Calculated properties

Calculations on HfO9Sr3Ti2 in P4/mmm, tetragonal (at p = 8 GPa) with DFT-r2SCAN (remark: doubtful) yield a directional harmonic mean hole mass ⟨1/mh*⟩⁻¹ of 1.237 mₑ.

With DFT-PBEsol, we obtain for Ca2TiSnO6 in Fm-3m (on the lattice of Sr2TiSnO6) (remark: doubtful) a directional harmonic mean hole mass ⟨1/mh*⟩⁻¹ of 1.127 mₑ.

Calculations on RbAu3S2 in C2/m with RPBE (remark: doubtful) yield a directional harmonic mean hole mass ⟨1/mh*⟩⁻¹ of 1.443 mₑ.

With GFN1-xTB (tight binding), we obtain for SnSi6C7 in I-4m2 a directional harmonic mean hole mass ⟨1/mh*⟩⁻¹ of 1.008 mₑ.

Calculations on C4Ge3Si in P-43m, cubic (uniaxial strain ε = +1% along [001]) with r2SCAN+D3(BJ) yield a directional harmonic mean hole mass ⟨1/mh*⟩⁻¹ of 0.450 mₑ, an E(ε) − E(0) of 1.065 meV/atom and a uniaxial stress (tension positive) of 3.070 GPa.

With PBEsol+D3, we obtain for GaNaTe2 in I-42d, tetragonal (constrained to the AgGaTe2 lattice) a directional harmonic mean hole mass ⟨1/mh*⟩⁻¹ of 0.400 mₑ.

Calculations on Al2InSb3 in P3m1, trigonal with DFT-PBEsol yield a directional harmonic mean hole mass ⟨1/mh*⟩⁻¹ of 0.113 mₑ, a Voigt–Reuss–Hill shear modulus of 25.81 GPa, a VRH-averaged elastic modulus E of 66.04 GPa, an elastic stiffness c11 of 88.86 GPa and an elastic stiffness c12 of 32.69 GPa.

Calculations on Cd3MgSe4 in Amm2, orthorhombic (uniaxial strain ε = +3% along [100]) with DFT-r2SCAN yield a directional harmonic mean hole mass ⟨1/mh*⟩⁻¹ of 0.336 mₑ, an E(ε) − E(0) of 3.305 meV/atom and a uniaxial stress (tension positive) of 1.291 GPa.

With DFT (LDA), we obtain for AsB in P-6m2, hexagonal (remark: doubtful) a directional harmonic mean hole mass ⟨1/mh*⟩⁻¹ of 0.277 mₑ.

With DFT-PBEsol, we obtain for LaLuMgO4 in I4mm, tetragonal (at p = 12 GPa) a directional harmonic mean hole mass ⟨1/mh*⟩⁻¹ of 2.392 mₑ.

Calculations on Br3PbTl in Pm-3m, cubic with revPBE+D3(BJ) yield a directional harmonic mean hole mass ⟨1/mh*⟩⁻¹ of 0.124 mₑ, a Voigt–Reuss–Hill shear modulus of 8.68 GPa, a VRH-averaged elastic modulus E of 23.12 GPa, an elastic stiffness c11 of 57.89 GPa and an elastic stiffness c12 of 5.47 GPa.

Calculations on AlBi2O6Sc in P4/mmm, tetragonal with DFT-PBEsol (remark: doubtful) yield a directional harmonic mean hole mass ⟨1/mh*⟩⁻¹ of 1.422 mₑ.

Calculations on NaYbS2 in R-3m with DFT-PBEsol (remark: 4f levels left out) yield a directional harmonic mean hole mass ⟨1/mh*⟩⁻¹ of 0.491 mₑ.

Calculations on Au4OS in P-43m, cubic with rSCAN yield a directional harmonic mean hole mass ⟨1/mh*⟩⁻¹ of 0.320 mₑ.

With revPBE+D3, we obtain for Cd3MgO7Zn3 in Cm, monoclinic (uniaxially strained by +1.6% along [001], zero transverse strain) (remark: doubtful) a directional harmonic mean hole mass ⟨1/mh*⟩⁻¹ of 0.377 mₑ.

With DFT-PBEsol, we obtain for C2HfSi in P6_3mc, hexagonal ((0001)-plane biaxial strain: -1.6%) a directional harmonic mean hole mass ⟨1/mh*⟩⁻¹ of 0.249 mₑ and an average in-plane stress (tensile positive) of -4.709 GPa.